According to HSE, RbCoRhS3 (space group P21/m) has a theoretical least direct gap of 2.25 eV.

At the HSE level, SnPdS (space group Pca2_1) shows a theoretical least direct gap of 0.63 eV, a theoretical band gap with spin-orbit coupling of 0.33 eV and a theoretical least direct gap with spin-orbit coupling of 0.60 eV.

According to HSE, Sr2MgAs2 (space group Ibam) has a theoretical least direct gap of 1.90 eV and a theoretical band gap with spin-orbit coupling of 1.89 eV.

According to HSE, Tl2In2SnCl6 (space group C2/m) has a theoretical least direct gap of 2.61 eV, a theoretical band gap with spin-orbit coupling of 2.53 eV and a theoretical least direct gap with spin-orbit coupling of 2.53 eV.

At the HSE level, V3BiBa2O11 (space group P2_1/c) shows a theoretical least direct gap of 4.46 eV, a theoretical band gap with spin-orbit coupling of 4.11 eV and a theoretical least direct gap with spin-orbit coupling of 4.16 eV.

At the HSE level, YbNaSe2 (space group R-3m) shows a theoretical least direct gap of 1.68 eV.

According to HSE, Cs2PbYbCl6 (space group Fm-3m) has a theoretical least direct gap of 2.51 eV, a theoretical band gap with spin-orbit coupling of 1.20 eV and a theoretical least direct gap with spin-orbit coupling of 1.20 eV.

At the HSE level, BiAuSeS (space group R3m) shows a theoretical least direct gap of 2.14 eV, a theoretical band gap with spin-orbit coupling of 0.71 eV and a theoretical least direct gap with spin-orbit coupling of 1.38 eV.